Simulation summary

K2HoIO6 (space group Fm-3m) / DFT-PBE (remark: 4f moments left out) / magnetic moment per atom 0.00 Bohr magnetons per atom
silver(I,III) oxide (space group P4/mbm, no. 127) / DFT-PBE / magnetic moment per atom 0.00 Bohr magnetons per atom
KTlSe2 (space group I4/mcm) / DFT-HSE06 / magnetic moment per atom 0.00 Bohr magnetons per atom
intermetallic Co2FeAl (space group I4/mmm, no. 139) / DFT-r2SCAN / magnetic moment per atom 1.25 Bohr magnetons per atom [experiment: Co2FeAl (L2_1, Fm-3m): saturation moment per atom 1.32 μB (4 K)]
strontium diazenide (space group I4/mmm, no. 139) / DFT-HSE06 / magnetic moment per atom 0.00 Bohr magnetons per atom
intermetallic RbMg4Bi3 (space group P4/mmm, no. 123) / DFT-PBE / magnetic moment per atom 0.00 Bohr magnetons per atom
perovskite lanthanum lutetium oxide / DFT-HSE06 / magnetic moment per atom 0.00 Bohr magnetons per atom
Co2V2O7 (space group C2/m) / DFT-PBE / magnetic moment per atom 0.00 Bohr magnetons per atom
lithium cobalt silicate (space group Cm, no. 8) / r2SCAN+U / magnetic moment per atom 0.00 Bohr magnetons per atom
NaMn4AsSe3 (space group P1, no. 1) / r2SCAN+rVV10 / magnetic moment per atom 0.00 Bohr magnetons per atom
intermetallic NaZnBi (space group P4/nmm, no. 129) / DFT-PBE / magnetic moment per atom 0.00 Bohr magnetons per atom
Si3Br7 (space group R-3, no. 148) / r2SCAN+D4 / magnetic moment per atom 0.00 Bohr magnetons per atom
wolframite InTaO4 (space group P2/c) / DFT-HSE06 / magnetic moment per atom 0.00 Bohr magnetons per atom
U3Pt3Ga8 (space group C2/m) / DFT-r2SCAN / magnetic moment per atom 0.00 Bohr magnetons per atom
rubidium lanthanum titanium oxide (RbLaTi2O6) (space group Amm2, no. 38) / DFT-PBEsol / magnetic moment per atom 0.00 Bohr magnetons per atom
iron antimonate (space group I41md, no. 109) / DFT-r2SCAN / magnetic moment per atom 0.00 Bohr magnetons per atom